First-principles data

Ti_Al at the Σ5 (210)[001] STGB of CsCl-type NiAl (Γ = 1/0.73 atoms/nm²) was studied in DFT (r2SCAN) (remark: not checked against measurements), where its segregation energy from a substitutional site in bulk NiAl (negative if bound) (most stable site) equals -0.67 eV.
Ti replacing Ni at the coincidence-site interface joining the (110) face of NiAl to the N-terminated (000$\bar{1}$) face of wurtzite AlN (most open Ni site, solute density 1/0.93 nm⁻², coincidence cell 8:11, twist 12.4°, ε(AlN) = 3.7%, -2.7%) was studied in DFT (r2SCAN) (remark: not checked against measurements; an idealized interface, with no sites tried inside the AlN), where its segregation energy from a substitutional site in bulk NiAl (negative if bound) equals -1.37 eV.
Cu substituting for Ni at the coincidence interface of NiAl(110) with Si-terminated 3C-SiC(111) (substituting for Ni 0.9 Å from the interface plane, one solute atom per 1.16 nm², matched at 10:14 surface cells, rotated by 10.9°, SiC strained by 1.4% and -0.6%) was studied in DFT (r2SCAN) (remark: not checked against measurements; an idealized interface, with no sites tried inside the SiC), where its segregation energy from a substitutional site in bulk NiAl (negative if bound) equals -0.23 eV.
Within r²SCAN+rVV10, Ru substituting for Al at the coincidence interface of NiAl(110) with two sheets of graphene (substituting on the most open Al site, one solute atom per 1.04 nm², matched at 9:20 surface cells, rotated by 30°, graphene strained by 0.8% and -1.2%) (remark: not checked against measurements; an idealized interface, with no sites tried inside the graphene) is found to have a segregation energy from a substitutional site in bulk NiAl (negative if bound) of 0.22 eV.
Sn on the Ni site at the coincidence interface between NiAl(110) and O-terminated α-quartz SiO$_{2}$(0001) (one solute per 1.74 nm² of interface, lattice-matched at 15:8 surface cells with a 30° twist, mismatch strain of 2.9% and 0.8% taken up by SiO$_{2}$) was studied in RPBE (remark: not checked against measurements; an idealized interface, with no sites tried inside the SiO2; the partner has distorted), where its segregation energy from a substitutional site in bulk NiAl (negative if bound) (most stable site) equals -3.96 eV.